crystal	symmetry	system	theory	specific surface energy [J/m^2]
tetragonal Zr2Ni	I4/mmm	(103) facet	r2SCAN meta-GGA	1.54